Simulation summary

Task: estimate the DFT-PBEsol result for Hf11ZrFe2Ni2 (Amm2).
Answer: average distance d_avg from Zr to the 4 nearest atoms 3.073 angstrom